Computed values

SnWF6 (C2/c) by r2SCAN+U -> average tungsten spin moment with its induced spin polarisation included 2 μ_B
Tl2WBr4Cl2 (C2/m) by r2SCAN+U+rVV10 -> average tungsten spin moment with its induced spin polarisation included 2 μ_B